Formula & Space group & Functional & ⟨d⟩ from the Zn site to its 12 NNs [Å] \\
\hline
TiRhZn & C2/c & r²SCAN & 2.739 \\